Calculated properties

With r2SCAN, we obtain for calcium fluoride hydride (CaHF) (Pmc2_1) an energy of mixing from CaF2 and CaH2 in the Pnma structure of 23.76 meV/atom.
Calculations on Ca4H3F5 (Pm) with PBEsol yield an energy of mixing from CaF2 and CaH2 in the Pnma structure of 23.66 meV/atom.